Cu [Fm-3m], randomly placed Ge atoms on Cu sites, 2.9 per 100 lattice sites, atoms at rest, averaged over directions / LDA + Kubo-Greenwood on PBEsol geometries / residual resistivity 7.4 μΩ cm / residual resistivity per defect concentration 2.6 μΩ cm per % of sites
polar orthorhombic (Pca21) HfO2 with Y on 6.25% of the cation sites and Ta on 6.25% of the cation sites, (001) film at -2% biaxial strain, one quasi-random Hf28Y2Ta2O64 cell, uniform polarization reversal through the tetragonal structure / HSE06 on r²SCAN+rVV10 geometries / calculated band gap (at the transition state) 5.5 eV
cubic La2O3 [Ia-3], Al on La's site, on the 24d site with 6 O neighbours at a mean 2.45 Å / r2SCAN meta-GGA (remark: this charge state isn't settled) / distance from the Al atom to its nearest neighbour, O (charge +3) 1.82 Å / displacement of the Al atom from the lattice site (charge +3) 0.63 Å
amorphous InGa3Zn2O8 with an amorphous HfO2 overlayer, Hf atom (bonded to 1 F at 1.95 Å and 5 O at 1.98 to 2.40 Å; bonded to the added F; 0.6 Å into the amorphous HfO2 from the interface) at an O vacancy with added 2 F (charge 0; 1.4 Å into the amorphous InGa3Zn2O8 from the interface) in a stack / PBEsol ΔSCF on HSE06 geometries (remark: atoms' shifts narrowly missed their lab check; one small model of the interface; includes a wider rearrangement of the stack; the frozen core made Hf's shifts 21% too large in test molecules) / core-level Hf 4f binding-energy shift (relative to the mean line inside the amorphous HfO2 without the defect) 0.24 eV / initial-state part of the Hf 4f shift (relative to the mean line inside the amorphous HfO2 without the defect) 0.11 eV / final-state (screening) part of the Hf 4f shift (relative to the mean line inside the amorphous HfO2 without the defect) 0.13 eV
gaseous BMe2(acac)⁺, doublet, cation of: (acetylacetonato)dimethylborane / ωB97X-D3(BJ) / Hirshfeld charge on the B atom 0.25 e / least positive Hirshfeld charge on one methyl ligand 0.02 e / most positive Hirshfeld charge on one methyl ligand 0.21 e / Hirshfeld charge on the acetylacetonato ligand 0.52 e / Hirshfeld spin population on the B atom 0.10 / lowest Hirshfeld spin population on one methyl ligand 0.07
O vacancy adjacent to the Si(001)/SiO2 interface in model 3, 5.7 Å into the amorphous SiO2 from interface 1, total charge 0, reaction: Si-Si + NH3 → Si-NH2 + H-Si / RPBE (remark: one path at one site in one model; an end point may not be fully relaxed; may include a change elsewhere in the stack; the path dips below its start; not checked against measurements) / energy of the initial state relative to the neutral site alone and NH3 in the gas 0.20 eV
gaseous SiMe3(OCH2CF3), name: trimethyl(2,2,2-trifluoroethoxy)silane / G0W0@ωB97X-D3(BJ)//ωB97X-D3(BJ) (remark: not checked against measurements) / binding energy of occupied level 24 (counted from the highest, with levels of like energy grouped) 38.3 eV / binding energy of occupied level 25 (counted from the highest, with levels of like energy grouped) 40.9 eV
gaseous SbCl5, name: antimony pentachloride / G0W0@ωB97X-D3(BJ)//ωB97X-D3(BJ) (remark: not checked against measurements) / binding energy of occupied level 8 (counted from the highest, with levels of like energy grouped) 19.4 eV / binding energy of occupied level 9 (counted from the highest, with levels of like energy grouped) 25.0 eV / binding energy of occupied level 10 (counted from the highest, with levels of like energy grouped) 25.4 eV / binding energy of occupied level 11 (counted from the highest, with levels of like energy grouped) 26.0 eV / binding energy of occupied level 12 (counted from the highest, with levels of like energy grouped) 27.3 eV